With DFT-r2SCAN, we obtain for an O atom (bonded to 1 In and 2 Zn; 3.56 Å from the defect) at an O vacancy (charge 0; the missing O was bonded to 1 Ga and 3 Zn; nearest metals Ga at 1.6 Å, Zn at 1.7 Å, Zn at 2.5 Å, Zn at 2.6 Å and Zn at 3.7 Å) in a-InGaZnO₄ (low density, 5.24 g/cc) (remark: not checked against measurements; a learned potential made the glass; with the core hole its sign may differ) an initial-state O 1s core-level shift (CLS) from the mean O binding energy in the defect-free film of -0.39 eV and a change in the atom's initial-state O 1s binding energy on introducing the defect of 0.20 eV.